DFT results

| formula | symmetry | system | functional | net spin within the atom's Voronoi cell [electrons] | s contribution to the site's PAW-sphere spin magnetisation [electrons] | integrated p spin density inside the atomic PAW sphere [electrons] | d-projected spin magnetization within the atom's PAW sphere [electrons] |
|---|---|---|---|---|---|---|---|
| diamond cubic elemental silicon | Fd-3m | C_i-Sb_Si, charge +2, spin 1/2, about Cs symmetry, nucleus: Si with 1 C at 1.85 Å and 3 Si at 2.34 to 2.43 Å, 1.85 Å from the atom with the most spin | HSE06 | 0.016 | -0.004 | -0.006 | 0.011 |